TM run on Cs2PtI2Br2 in Pmm2, No. 25 (remark: doubtful) finished: direction-averaged hole mass m_h (harmonic mean) = 3.164 m₀
DFT-PBEsol run on PbNbNO2 in I4cm, No. 108 finished: direction-averaged hole mass m_h (harmonic mean) = 0.342 m₀, highest phonon frequency at q = 0 for the cell used in the calculation = 872.1 1/cm, Hill shear modulus = 65.35 GPa, isotropic Young's modulus in the Voigt–Reuss–Hill (VRH) scheme = 166.2 GPa, single-crystal elastic constant C11 = 263.4 GPa, single-crystal elastic constant C12 = 87.59 GPa